α-GeTe was studied in strained cells' levels (r2SCAN, without spin-orbit coupling), where its deformation potential constant for holes equals 3.7 eV.
Within strained cells' levels (r2SCAN, without spin-orbit coupling), Cd4Te3S (Pmm2, orthorhombic) is found to have a deformation potential constant for holes of 2.1 eV.
Within strained cells' levels (r2SCAN, without spin-orbit coupling), Nb2MgCu4Te8 (C2, monoclinic) (temperature: 600, bands: hse06, carriers: holes, doping: 19) is found to have a deformation potential constant for holes of 0.6 eV.
MgHg2ZnTe4 (I-42m) (temperature: 600, bands: hse06, carriers: holes, doping: 19) was studied in strained cells' levels (r2SCAN, without spin-orbit coupling), where its deformation potential constant for holes equals 1.9 eV.
Within strained cells' levels (r2SCAN, without spin-orbit coupling), Sc2Au3Sb3 (Imm2) (temperature: 300, bands: hse06, carriers: holes, doping: 19) is found to have a deformation potential constant for holes of 2.5 eV.
Within strained cells' levels (r2SCAN, without spin-orbit coupling), LaPb4TlSe6 (I4_1/amd, tetragonal) (temperature: 600, bands: hse06, carriers: holes, doping: 19) is found to have a deformation potential constant for holes of 2.8 eV.
Within strained cells' levels (r2SCAN, without spin-orbit coupling), TaCu3Te4 (P-42m, tetragonal) (temperature: 600, bands: hse06, carriers: holes, doping: 19) is found to have a deformation potential constant for holes of 1.8 eV.
CuP2 (P2_1/c, monoclinic) (temperature: 600, bands: hse06, carriers: holes, doping: 19) was studied in strained cells' levels (r2SCAN, without spin-orbit coupling), where its deformation potential constant for holes equals 2.6 eV.